Computed values

PBEsol predicts that Ca2Rh3Li [R-3m] (remark: without LO-TO splitting) has a highest zone-center phonon of 440 cm⁻¹.
PBEsol gives GePtO4 [I41md] (remark: doubtful) a static dielectric constant of 13.
r2SCAN gives HgBe7S5Se3 [P3m1] (remark: without LO-TO splitting) a highest zone-center phonon of 639 cm⁻¹.
HSE06 gives HfZrSnSe6 [R3] (remark: doubtful: it includes the strain energy of another functional's geometry) a formation energy of -1.1 eV per atom.
GW (G0W0@r2SCAN) predicts that Pb3SnTe4 [Cmmm] has a calculated smallest direct gap of 0.585 eV.
PBEsol predicts that Ca2Zn2SeS3 [C2] has a lowest optical phonon at the zone centre (negative if imaginary) of 69.79 cm⁻¹, a mean electronic relative permittivity of 5.977 and a long-wavelength refractive index (mean over directions) of 2.445.
r2SCAN+D3(BJ) gives AgAl2O3Cl [Cm] (remark: doubtful: it includes the strain energy of another functional's geometry) a formation energy of -2.4 eV per atom.
HSE06 gives HgTl2PbCl4 [C2/m] (-3% biaxial strain in the (100) plane, other dimensions held) a calculated smallest direct gap of 2.970 eV.